{"formula": "methylated amorphous SiO2 (a model of SiOCH), with 2.8 Si-CH3 and 1.4 OH per nm², carrying the product of O-H* + Mo(PhEt)2 → O-Mo(PhEt)(PhEt·H)*", "case": "H2 adsorbed, supercell area of 1.45 nm²", "xc": "HSE06-D3(BJ)//r2SCAN+rVV10", "remark": "not checked against measurements; one patch of a glass that a learned potential made; the precursor's own reaction is doubtful; the slab may have a lower form", "molecular adsorption energy, E(surface + molecule) − E(surface) − E(molecule) [eV]": -0.09}
{"formula": "bare TiN(100)", "case": "tricarbonyl(trimethylenemethane)ruthenium adsorbed on a full inhibitor layer of methanesulfonic acid (bound by MeSO3H → CH3SO3* + ½ H2; 5.6 per nm²), 1.78 nm² cell", "xc": "optB88-vdW//r2SCAN+rVV10", "remark": "not checked against measurements; its electronic state is in doubt", "molecular adsorption energy, E(surface + molecule) − E(surface) − E(molecule) [eV]": -0.51}
{"formula": "amorphous HfO2 with 6.7 OH/nm²", "case": "tetrakis(dimethylamido)hafnium adsorbed on a full inhibitor layer of FC6H4NH2 (bound by FC6H4NH2 + OH* → C6H5NF* + H2O; 3.3 per nm²), supercell area of 1.19 nm²", "xc": "optB88-vdW//r2SCAN+rVV10", "remark": "not checked against measurements; one patch of a glass that a learned potential made", "molecular adsorption energy, E(surface + molecule) − E(surface) − E(molecule) [eV]": -1.13}
{"formula": "pristine Ru(0001)", "case": "tris(acetylacetonato)ruthenium adsorbed on a full inhibitor layer of acetic acid (bound by AcOH → C2H3O2* + ½ H2; 7.6 per nm²), supercell area of 1.57 nm²", "xc": "optB88-vdW//r2SCAN+rVV10", "remark": "not checked against measurements", "molecular adsorption energy, E(surface + molecule) − E(surface) − E(molecule) [eV]": -0.87}
{"formula": "pristine W(110)", "case": "H2 adsorbed on a full inhibitor layer of ethanethiol (bound by EtSH → C2H5S* + ½ H2; 6.1 per nm²), supercell area of 1.48 nm²", "xc": "rev-vdW-DF2//r2SCAN+rVV10", "remark": "r2SCAN+rVV10 missed its lab check on layers' densities and losses", "molecular adsorption energy, E(surface + molecule) − E(surface) − E(molecule) [eV]": -0.04}